Simulation summary

crystal, space group, system, method, electron work function [eV]
SrV6O11, #194, "(10-10)-oriented surface, outermost layer SrVO2 (out of SrVO4), subsurface O", r2SCAN, 3.5
BiIn2S4, #74, "(110)-oriented surface, outermost layer half a layer of S, subsurface In", r²SCAN+rVV10, 4.2